Calculated properties

When AlGaIn2SiTe4 (P-3m1, no. 164) is calculated with phonons at Γ and the response to a field (r2SCAN+rVV10), the static dielectric constant used in AMSET is 10.2 and the effective polar phonon energy is 24 meV.
We ran phonons at Γ and the response to a field (r2SCAN+rVV10) on r-BN (R3m, no. 160) (temperature: 300, bands: hse06, carriers: holes, doping: 19) and found that its static dielectric constant used in AMSET is 5.2 and its effective polar phonon energy is 135 meV.